formula; case; theory; remark; initial-state In 1s binding-energy shift (relative to its element's mean in the defect-free film) [eV]; initial-state In 1s binding-energy shift (relative to the same atom without the defect) [eV]
non-crystalline InGaZnO4; "In atom (bonded to 6 O; 3.83 Å from the defect) at interstitial H (charge -1; as H on metal; nearest metals Zn at 1.7 Å, Ga at 1.9 Å, In at 3.0 Å, In at 3.3 Å and Zn at 3.4 Å)"; DFT (r2SCAN); "not checked against measurements; a learned potential made the glass; usually not the lowest form at this charge; without the cell's charged background, about 0.2 eV higher per unit of positive charge; with the core hole its sign may differ"; -0.14; -0.10